First-principles data

* AgTe₂Cl in P2₁/c: r2SCAN+rVV10 electron occupation of the 4d subshell per silver atom 9.9, Ag 4d-band center vs. VBM (occupied states) -3.14 eV, electron occupation of the 5s subshell per tellurium atom 1.9, Te 5s-band center vs. VBM (occupied states) -11.13 eV, electron occupation of the 5p subshell per tellurium atom 4.0, Te 5p-band center vs. VBM (occupied states) -2.84 eV
* silver manganese telluride AgMn₂Te₄ in Fd3̄m: r2SCAN+rVV10 logarithmic volume derivative of the magnetic moment 0.72, bulk modulus (K) 53.0 GPa
* intermetallic MgHfCoRh in P4mm: r2SCAN asymmetry parameter of the electric field gradient at Co 0.00, magnitude of the Co quadrupole coupling constant 12.8 MHz, highest zero-field quadrupole resonance frequency of the Co nuclei 2.75 MHz, main component V_zz of the EFG tensor at Rh -4.32 ×10²¹ V/m², asymmetry parameter of the electric field gradient at Rh 0.00
* bismuth manganese palladium oxide Bi₂MnPd₃O₈ in P1̄: r2SCAN+U rigidity modulus 54.0 GPa, elastic modulus 139 GPa, Poisson ratio (ν) 0.29, density 8.65 g/cm^3, bulk modulus (K) 106 GPa, universal elastic anisotropy index 0.97